a 2-atom Al cluster on monolayer 1T-HfS2, lowest heaped or upright form / r2SCAN+rVV10 / shortest Al-Al distance within the cluster 2.78 Å / shortest distance to a surface S atom 2.36 Å / net Bader charge on the cluster 1.73 e / net Hirshfeld spin moment on the cluster 0.0 μB / adhesion energy against the free cluster frozen in this shape (positive if bound) 2.46 eV